DFT results

Zr3Pt2Si4 (C2/m) (+1.5% biaxial strain in the (010) plane, other dimensions held) was studied in DFT (LDA), where its D(E) averaged from about 0.2 eV below to about 0.2 eV above EF equals 0.311 states/eV per atom.

TiSe3 (titanium triselenide) (Cmcm, no. 63) ((010) plane strained biaxially by +2.4%) was studied in DFT (LDA), where its D(E) averaged from about 0.2 eV below to about 0.2 eV above EF equals 0.119 states/eV per atom.

Within optB88-vdW, Zr5In2Sn (I4/mmm) (on the lattice of Ti5In2Sn) is found to have a D(E) averaged from about 0.2 eV below to about 0.2 eV above EF of 0.764 states/eV per atom.

Within r2SCAN+rVV10, Ba6IrO (P-31m, no. 162) is found to have a D(E) averaged from about 0.2 eV below to about 0.2 eV above EF of 0.807 states/eV per atom.

TiNi2 (Immm) was studied in DFT (PBEsol), where its D(E) averaged from about 0.2 eV below to about 0.2 eV above EF equals 0.665 states/eV per atom and its Fermi velocity averaged over the Fermi surface equals 3.120 10⁵ m/s.

Within HISS, Ir3PtNi2 (P3m1, no. 156) is found to have a D(E) averaged from about 0.2 eV below to about 0.2 eV above EF of 0.440 states/eV per atom, a spin polarisation near the Fermi level of 7.70 % and a largest single-site spin moment (m_max) of 1.398 μ_B.

Within DFT (LDA), CoCr2Se4 (C2/m, no. 12) ((001) plane strained biaxially by +1.5%) (remark: doubtful) is found to have a D(E) averaged from about 0.2 eV below to about 0.2 eV above EF of 0.825 states/eV per atom, a spin polarisation near the Fermi level of 23.10 % and a largest single-site spin moment (m_max) of 2.521 μ_B.

Within DFT (LDA), TiMo2S6 (Cm, no. 8) ((100) plane strained biaxially by -2%) is found to have a D(E) averaged from about 0.2 eV below to about 0.2 eV above EF of 0.379 states/eV per atom.

Sc3PtAu2 (P4/mmm, no. 123) (at the lattice parameters of Sc3PtNi2) was studied in DFT (PBEsol) (remark: doubtful), where its D(E) averaged from about 0.2 eV below to about 0.2 eV above EF equals 0.734 states/eV per atom.

AuAl (P2_1/m, no. 11) (+1.5% [001] uniaxial strain, lateral dimensions fixed) was studied in hybrid DFT (HSE06), where its D(E) averaged from about 0.2 eV below to about 0.2 eV above EF equals 0.206 states/eV per atom.

MgTaCo4Ga2 (P4/mmm, no. 123) ([110] axis strained uniaxially by +2.25%) was studied in DFT (LDA), where its D(E) averaged from about 0.2 eV below to about 0.2 eV above EF equals 0.791 states/eV per atom and its largest single-site spin moment (m_max) equals 0.000 μ_B.

Sc3FeIn (Pm-3m, no. 221) was studied in r2SCAN-L, where its D(E) averaged from about 0.2 eV below to about 0.2 eV above EF equals 0.834 states/eV per atom.

Within DFT (PBEsol), MnCu3Zn4 (P4/mmm, no. 123) ((100) plane strained biaxially by -0.75%) is found to have a D(E) averaged from about 0.2 eV below to about 0.2 eV above EF of 0.346 states/eV per atom, a spin polarisation near the Fermi level of -20.76 %, a largest single-site spin moment (m_max) of 2.672 μ_B, a ΔE vs. the undeformed cell of 0.801 meV/atom and a ⟨σ∥⟩ (tension positive) of -1.421 GPa.

RePtS3Se (P3m1, no. 156) was studied in r2SCAN+rVV10+SOC, where its D(E) averaged from about 0.2 eV below to about 0.2 eV above EF equals 0.345 states/eV per atom, its largest single-site spin moment (m_max) equals 0.902 μ_B and its largest magnitude of the atomic orbital moment μL equals 0.218 μ_B.

Within DFT (PBEsol), ordered EuS0.5Te0.5 (P4/mmm, no. 123) (+3% [100] uniaxial strain, lateral dimensions fixed) (remark: doubtful: the average over energy may be far from the value at the Fermi level itself, and can even change the other way) is found to have a D(E) averaged from about 0.2 eV below to about 0.2 eV above EF of 2.185 states/eV per atom.

Within DFT (r2SCAN), Ir3Ag2Cu2 (I4mm, no. 107) is found to have a D(E) averaged from about 0.2 eV below to about 0.2 eV above EF of 0.664 states/eV per atom.